Calculated properties

Within r2SCAN+rVV10, cubic cesium antimonide [Fm-3m, #225] is found to have a m*_DOS (electrons) of 0.88 m0, a NC (300 K) of 2.1e+19 per cm³, an E_CB2 − E_CB1 of 0.00 eV, a hole mass of 0.96 m0, a valence band DOS mass of 3.1 m0 and an effective DOS Nv (T = 300 K) of 1.4e+20 per cm³. UIBr6 [C2/m] was studied in DFT-HSE06, where its calculated band gap equals 2.27 eV. Within DFT-r2SCAN, tetragonal Mn2AuGa [P4/mmm, #123] is found to have a density of states at the Fermi level of 0.36 per eV per atom. Within DFT-r2SCAN, tetragonal MnPt5Bi [P4/mmm, #123] is found to have a stiffness coefficient c11 of 240 GPa, a stiffness coefficient c12 of 151 GPa, a stiffness coefficient c13 of 137 GPa, a stiffness coefficient c33 of 223 GPa, a stiffness coefficient c44 of 56.8 GPa and a stiffness coefficient c66 of 101 GPa.